With LAK on r²SCAN geometries, we obtain for an O atom (neighbours Ga at 1.88 Å (which has 4 O), Ga at 1.89 Å (4 O), Ga at 1.98 Å (4 O); 2.21 Å from the defect) at an O vacancy (charge +2; the missing O was bonded to 1 In and 2 Ga; nearest metals Ga at 2.1 Å, Ga at 2.4 Å, In at 2.5 Å, Ga at 3.6 Å and Ga at 3.6 Å) in amorphous In-Ga mixed oxide with a molar In-to-Ga ratio of 1:5 (remark: such values missed their lab check; a learned potential made the glass; includes a lasting rearrangement of the glass) a quadrupole coupling C_Q of ¹⁷O of 6.72 MHz and a field-gradient asymmetry η of 0.43.

With r2SCAN, we obtain for an O atom (bonded to 1 In and 2 Ga; 2.99 Å from the defect) at an O vacancy holding one H (charge -1; as H on metal; the missing O was bonded to 1 In and 2 Ga; nearest metals Ga at 1.7 Å, Ga at 1.9 Å, In at 2.2 Å, In at 3.2 Å and Ga at 3.5 Å) in amorphous In-Ga mixed oxide with a molar In-to-Ga ratio of 1:2 (remark: such values missed their lab check; a learned potential made the glass; the structure isn't a minimum in HSE06; metals trap two of the electrons, and in HSE06 such forms are almost never as stable as charge +1) a quadrupole coupling C_Q of ¹⁷O of -4.66 MHz and a field-gradient asymmetry η of 0.88.

With HSE06 on r²SCAN geometries, we obtain for an O atom (bonded to 3 Ga; 3.02 Å from the defect) at an O vacancy (charge +2; the missing O was bonded to 4 Ga; nearest metals Ga at 2.0 Å, Ga at 2.1 Å, Ga at 2.3 Å, Ga at 2.4 Å and Ga at 3.6 Å) in amorphous Ga-Zn mixed oxide with a molar Ga-to-Zn ratio of 5:1 (remark: such values missed their lab check; a learned potential made the glass) a quadrupole coupling C_Q of ¹⁷O of 5.82 MHz.

Calculations on an O atom (bonded to 2 In and 1 Ga; 1.77 Å from the defect) at interstitial H (charge -1; as a hydroxyl; nearest metals Ga at 2.3 Å, Ga at 2.4 Å, In at 2.6 Å, In at 2.8 Å and Ga at 3.0 Å) in amorphous In-Ga oxide (In:Ga = 2:1) with HSE06 on r²SCAN geometries (remark: such values missed their lab check; a learned potential made the glass; it may ionize in a larger cell; metals trap two of the electrons, and in HSE06 such forms are almost never as stable as charge +1; includes a lasting rearrangement of the glass; the sign means little, as η is near 1) yield a quadrupole coupling C_Q of ¹⁷O of 5.13 MHz.